Calculations on the band of the wag of NH2 bonded to Si (one mode per cell) at the reacting site after the step NH3(g) → NH2* + H* (at the two atoms of one dimer (bare Si and bare Si)) on clean, 2×1-reconstructed (001) face of silicon (simulation cell of 2.4 nm²) with DFT (PBEsol) (remark: the product may have lower forms) yield a harmonic wavenumber of 374 cm-1.

With rev-vdW-DF2, we obtain for the band of the rock of CH3 bonded to C (mixed with the rock of CH3 bonded to N; the highest in wavenumber of 3 such; 3 modes per cell) at the reacting site before the step O-H* + O-Hf(NEtMe)3* → (O)2Hf(NEtMe)2* + HNEtMe (earlier: Hf(NEtMe)4 binds at O-H and loses NEtMe as HNEtMe) on a-SiO2 surface at a coverage of 4.1 OH/nm² (simulation cell of 1.5 nm²) (remark: such values missed their lab check in r2SCAN+rVV10; one small patch, and a learned potential made the glass) a harmonic wavenumber (intensity-weighted mean) of 1048 cm-1.

With rev-vdW-DF2, we obtain for the band of the bend of CH bonded to two C and Hf (mixed with the C-C stretch of CH bonded to two C and Hf; the 3rd highest in wavenumber of 5 such; 2 modes per cell) at the reacting site after the step N-H* + HfCp(NMe2)3 → N-Hf(C5H5)(NMe2)2* + HNMe2 on β-Si3N4(0001) with 6.0 NH2 and 6.0 NH per nm² (1.5 nm² cell) (remark: such values missed their lab check in r2SCAN+rVV10; the product may have lower forms) a harmonic wavenumber (intensity-weighted mean) of 1003 cm-1.

Calculations on the band of the bend of OH bonded to two Hf (the highest in wavenumber of 5 such; 2 modes per cell) at the reacting site after the step (O)2HfCl2* + H2O → (O)2HfCl(OH)* + HCl (earlier: HfCl4 binds at O-H and loses Cl as HCl, then the grafted group loses Cl as HCl to another O-H) on hydroxylated monoclinic HfO2(-111), with 2.3 terminal OH and 2.3 bridging OH per nm² (1.3 nm² cell) with DFT (PBEsol) (remark: such values missed their lab check in r2SCAN+rVV10; the product may have lower forms) yield a harmonic wavenumber (intensity-weighted mean) of 1137 cm-1.